Calculated properties

| crystal | symmetry | functional | volume per atom [Å3/atom] |
|---|---|---|---|
| B<sub>3</sub>Al<sub>4</sub>As<sub>6</sub>P | Imm2, no. 44 | PBEsol | 18.3 |
| BeCu3Te4 | P-43m | r²SCAN+D3(BJ) | 23.8 |